Formula & System & Theory & Remark & ¹⁷⁷Hf Fermi contact hyperfine interaction [MHz] & ¹⁷⁷Hf dipolar HFC A$_{dip}$ (A∥ = A$_{iso}$ + 2A_dip) [MHz] \\
\hline
monoclinic HfO$_{2}$ & $\mathrm{W_{Hf}}$ center, charge +1, spin 1/2, about C1 symmetry, nucleus: Hf with 7 O at 2.03 to 2.24 Å, 3.3 Å from the atom with the most spin & PBEsol on HSE06 geometries & hardly checked against measurements for such a metal; the isotropic part lacks core polarization & 11.0 & 0.54 \\